Simulation summary

cubic perovskite RbHgF3 (Pm-3m) / PBE / magnetic moment 0.00 μB/atom
ReTcTe4 (P-1, No. 2) / r2SCAN+rVV10 / computed band gap 0.38 eV
Mn3CrO6 (P1, No. 1) / r2SCAN+U / computed band gap 0.90 eV
thorium oxydifluoride (Pnma, No. 62) / r2SCANh / computed band gap 6.57 eV
EuAl2Te4 (I422) / r²SCAN / volume 33.1 Å³/atom
Mg2BC2N2(CN) (P3m1, No. 156) / r2SCAN+rVV10 / density 1.80 g/cm³ / energy above competing phases 734 meV/atom / cohesive energy 5.29 eV/atom
manganese dichloride (I-42d, No. 122) / r2SCAN+U / density 2.47 g/cm³ / energy above competing phases 79 meV/atom [experimental value: MnCl2 (scacchite, R-3m): density 2.988 g/cm³ (X-ray)]
Sr2TaNbO6 (P4/mcc, No. 124) / r²SCAN / density 6.91 g/cm³ / energy above competing phases 43 meV/atom / cohesive energy 6.62 eV/atom / states at Fermi level 0.25 per eV per atom
CaMnGe (P4/nmm, No. 129) / r²SCAN / computed least direct gap 0.28 eV
RbZnSb (P6_3/mmc, No. 194) / HSE06 / computed band gap 1.18 eV
Li2GaAlTe4 (I-4, No. 82) / HSE06 / computed band gap 2.49 eV
TiVMoB7 (R-3m) / r²SCAN / density 5.44 g/cm³ / energy above competing phases 16 meV/atom / states at Fermi level 0.25 per eV per atom